r2SCAN+rVV10 run on Cs6OTe (P21/m) finished: heat of formation = -0.92 eV/atom
DFT (r2SCAN) run on Ce2Ta2C3 (R-3m) finished: modulus of elasticity in shear = 45 GPa, elastic modulus = 119 GPa